First-principles data

According to r²SCAN, Mn1 S4 Sc2 (space group Fd-3m, #227) has an EFG Vzz (Mn) of 0.006 ×10²¹ V/m², a η of the EFG at Mn of 0.70, a magnitude of e²qQ/h at the Mn site of 0.044 MHz, a highest pure quadrupole resonance frequency of manganese of 0.012 MHz, an EFG Vzz (Sc) of 0.155 ×10²¹ V/m² and a η of the EFG at Sc of 0.02.
According to r²SCAN+rVV10, C14H20CuN4O12Zn (space group P-1, #2) has an EFG Vzz (Cu) of -5.57 ×10²¹ V/m², a η of the EFG at Cu of 0.28, a magnitude of e²qQ/h at the Cu site of 29.6 MHz, a highest pure quadrupole resonance frequency of copper of 15.0 MHz, an EFG Vzz (Zn) of 3.52 ×10²¹ V/m² and a η of the EFG at Zn of 0.64.
According to r²SCAN, SrFeGe (space group P4/nmm) has an EFG Vzz (Sr) of 2.05 ×10²¹ V/m², a η of the EFG at Sr of 0.05, a magnitude of e²qQ/h at the Sr site of 15.1 MHz, a highest pure quadrupole resonance frequency of strontium of 2.52 MHz, an EFG Vzz (Fe) of -0.51 ×10²¹ V/m² and a η of the EFG at Fe of 0.33.
At the r²SCAN level, As1 La2 O2 P1 Rh2 (space group P4mm, #99) shows an EFG Vzz (Rh) of 1.19 ×10²¹ V/m², a η of the EFG at Rh of 0.61, an EFG Vzz (As) of -3.46 ×10²¹ V/m², a η of the EFG at As of 0.00, a magnitude of e²qQ/h at the As site of 26.0 MHz and a highest pure quadrupole resonance frequency of arsenic of 13.0 MHz.
At the r²SCAN level, Ga1 Hf2 In4 (space group P4/mbm, #127) shows an EFG Vzz (Hf) of -16.5 ×10²¹ V/m², a η of the EFG at Hf of 0.50, a magnitude of e²qQ/h at the Hf site of 1345 MHz, a highest pure quadrupole resonance frequency of hafnium of 281 MHz, an EFG Vzz (In) of 17.5 ×10²¹ V/m² and a η of the EFG at In of 0.85.
At the r²SCAN level, As1 Gd1 O1 Zn1 (space group P4/nmm, #129) shows an EFG Vzz (O) of 0.47 ×10²¹ V/m², a η of the EFG at O of 0.00, a magnitude of e²qQ/h at the O site of 0.291 MHz and a highest pure quadrupole resonance frequency of oxygen of 0.087 MHz.
At the r²SCAN level, RhPd2Cu (space group P4/mmm) shows an EFG Vzz (Cu) of -0.07 ×10²¹ V/m², a η of the EFG at Cu of 0.00, a magnitude of e²qQ/h at the Cu site of 0.346 MHz and a highest pure quadrupole resonance frequency of copper of 0.173 MHz.
At the r²SCAN level, Co1 Fe1 V6 (space group P4/mmm, #123) shows an EFG Vzz (Fe) of -0.52 ×10²¹ V/m², a η of the EFG at Fe of 0.00, an EFG Vzz (Co) of -0.57 ×10²¹ V/m², a η of the EFG at Co of 0.00, a magnitude of e²qQ/h at the Co site of 5.81 MHz and a highest pure quadrupole resonance frequency of cobalt of 1.25 MHz.
According to r²SCAN+U, Li2 Na2 Np1 O4 (space group C2/m, #12) has an EFG Vzz (Na) of 1.69 ×10²¹ V/m², a η of the EFG at Na of 0.15, a magnitude of e²qQ/h at the Na site of 4.25 MHz, a highest pure quadrupole resonance frequency of sodium of 2.13 MHz, an EFG Vzz (Li) of -0.165 ×10²¹ V/m² and a η of the EFG at Li of 0.65.
According to r²SCAN, K3 O8 Rh1 Y3 (space group R-3m, #166) has an EFG Vzz (K) of -4.88 ×10²¹ V/m², a η of the EFG at K of 0.11, a magnitude of e²qQ/h at the K site of 7.12 MHz, a highest pure quadrupole resonance frequency of potassium of 3.57 MHz, an EFG Vzz (Y) of 13.5 ×10²¹ V/m² and a η of the EFG at Y of 0.21.
According to r²SCAN, Ag3 Cu2 Pd4 (space group C2/m, #12) has an EFG Vzz (Cu) of 0.87 ×10²¹ V/m², a η of the EFG at Cu of 0.81, a magnitude of e²qQ/h at the Cu site of 4.65 MHz and a highest pure quadrupole resonance frequency of copper of 2.57 MHz.
According to r²SCAN+rVV10, Ag2 Br8 K1 Ru1 (space group P-1, #2) has an EFG Vzz (K) of 1.27 ×10²¹ V/m², a η of the EFG at K of 0.87, a magnitude of e²qQ/h at the K site of 1.85 MHz, a highest pure quadrupole resonance frequency of potassium of 1.03 MHz, an EFG Vzz (Ag) of -1.90 ×10²¹ V/m² and a η of the EFG at Ag of 0.85.
According to r²SCAN, Al1 Co5 (space group C2/m, #12) has an EFG Vzz (Al) of 0.43 ×10²¹ V/m², a η of the EFG at Al of 0.63, a magnitude of e²qQ/h at the Al site of 1.54 MHz and a highest pure quadrupole resonance frequency of aluminum of 0.433 MHz.
According to r²SCAN, Au3 C3 Nb2 Ta4 (space group C2/c, #15) has an EFG Vzz (Nb) of 3.35 ×10²¹ V/m², a η of the EFG at Nb of 0.10, a magnitude of e²qQ/h at the Nb site of 25.9 MHz and a highest pure quadrupole resonance frequency of niobium of 4.32 MHz.
At the r²SCAN level, In1 Pt6 Rh1 (space group C2/m, #12) shows an EFG Vzz (Rh) of 2.04 ×10²¹ V/m², a η of the EFG at Rh of 0.59, an EFG Vzz (In) of -0.99 ×10²¹ V/m², a η of the EFG at In of 0.66, a magnitude of e²qQ/h at the In site of 18.5 MHz and a highest pure quadrupole resonance frequency of indium of 2.97 MHz.
According to r²SCAN, Ag2GaAl3 (space group P21/m) has an EFG Vzz (Ga) of 9.85 ×10²¹ V/m², a η of the EFG at Ga of 0.11, a magnitude of e²qQ/h at the Ga site of 40.7 MHz and a highest pure quadrupole resonance frequency of gallium of 20.4 MHz.
According to r²SCAN, Li1 Np1 S4 Ti1 (space group Imma, #74) has an EFG Vzz (Li) of 0.03 ×10²¹ V/m², an EFG Vzz (Ti) of 1.91 ×10²¹ V/m², a η of the EFG at Ti of 0.39, a magnitude of e²qQ/h at the Ti site of 11.4 MHz and a highest pure quadrupole resonance frequency of titanium of 2.40 MHz.
At the r²SCAN+U level, Ca2 Mn1 O4 (space group Cmce, #64) shows an EFG Vzz (Ca) of -3.19 ×10²¹ V/m², a η of the EFG at Ca of 0.98, a magnitude of e²qQ/h at the Ca site of 3.14 MHz, a highest pure quadrupole resonance frequency of calcium of 0.604 MHz, an EFG Vzz (Mn) of -0.24 ×10²¹ V/m² and a η of the EFG at Mn of 0.09.
At the r²SCAN level, Ba2 Be2 Ce1 P4 (space group C2/m, #12) shows an EFG Vzz (Ba) of -3.96 ×10²¹ V/m², a η of the EFG at Ba of 0.12, a magnitude of e²qQ/h at the Ba site of 22.6 MHz, a highest pure quadrupole resonance frequency of barium of 11.3 MHz, an EFG Vzz (Be) of -0.091 ×10²¹ V/m² and a η of the EFG at Be of 0.76.
At the r²SCAN level, Hf1 Rh1 Y1 (space group Imma, #74) shows an EFG Vzz (Rh) of -6.57 ×10²¹ V/m² and a η of the EFG at Rh of 0.89.
According to r²SCAN, P2 Rh1 Sr1 Ti1 (space group I-4m2, #119) has an EFG Vzz (Sr) of -3.10 ×10²¹ V/m², a η of the EFG at Sr of 0.00, a magnitude of e²qQ/h at the Sr site of 22.8 MHz, a highest pure quadrupole resonance frequency of strontium of 3.80 MHz, an EFG Vzz (Ti) of 4.10 ×10²¹ V/m² and a η of the EFG at Ti of 0.00.
According to r²SCAN+rVV10, P1 Te1 Y2 (space group R3m, #160) has an EFG Vzz (P) of 0.14 ×10²¹ V/m², a η of the EFG at P of 0.00, an EFG Vzz (Te) of 5.03 ×10²¹ V/m² and a η of the EFG at Te of 0.00.
According to r²SCAN+U, Ca1 Mn2 O6 Y1 (space group Pmc21, #26) has an EFG Vzz (Mn) of -0.39 ×10²¹ V/m², a η of the EFG at Mn of 0.33, a magnitude of e²qQ/h at the Mn site of 3.10 MHz and a highest pure quadrupole resonance frequency of manganese of 0.911 MHz.
According to r²SCAN, BaLuHO2 (space group P3221) has an EFG Vzz (Ba) of -8.90 ×10²¹ V/m², a η of the EFG at Ba of 0.52, a magnitude of e²qQ/h at the Ba site of 50.8 MHz, a highest pure quadrupole resonance frequency of barium of 26.5 MHz, an EFG Vzz (Lu) of -20.1 ×10²¹ V/m² and a η of the EFG at Lu of 0.42.